DFT results

| Compound | Case | Method | Remark | Isotropic ¹⁹F hyperfine coupling a [MHz] | Axial ¹⁹F hyperfine coupling b (A∥ = a + 2b) [MHz] |
|---|---|---|---|---|---|
| 4H-silicon carbide | Ga-F pair (GaSi–FC), 4H polytype, charge +1, spin 1/2, on the hexagonal site of Si and the quasi-cubic site of C, about C1 symmetry, nucleus: F with 2 Si at 1.87 to 1.88 Å, part of the defect, 2.57 Å from the atom with the most spin | PBEsol on HSE06 geometries | this charge is never the stable one; in a test radical the isotropic part was over 25% off the all-electron value | 1717 | 51.8 |